DFT results

* SiGe in P-6m2, hexagonal: r2SCAN cell volume per atom 21.3 A^3/atom
* PtCuSn2 in P-3m1, (10-10) surface, 10.6 Å film: PBE average DOS within approximately ±0.2 eV of the Fermi level 0.473 states/eV per atom